Simulation summary

α-cristobalite SiO2(101) with 4.9 single silanols per nm², band of the Si-O stretch of OH bonded to Hf and Si (mixed with the bend of OH bonded to Si; motion of the slab's own bonds; 2 modes per cell) at the reacting site after the step O-HfCl3* + H2 → O-HfHCl2* + HCl (earlier: HfCl4 binds at O-H and loses Cl as HCl), 1.6 nm² cell | HSE06-D3(BJ) (remark: such values missed their lab check in r2SCAN+rVV10; the product may have lower forms; less sure, as it couples to atoms that were held) | ω$_{harm}$ (intensity-weighted mean) 855 cm⁻¹